DFT results

At the r²SCAN+U level, Zn$_{3}$MnFe$_{8}$O$_{16}$ (space group P-4m2) shows a lowest optical phonon frequency ω$_{opt}$(Γ) of 116 cm⁻¹.

According to r²SCAN, for the best-conducting or the mean polarisation, Tb6Ni2Hg (space group Immm) (remark: above a zero of ε1 at 0.39 eV that is too damped to count) has a first plasmon energy E$_{p}$ (best-conducting or mean polarisation) of 12.97 eV.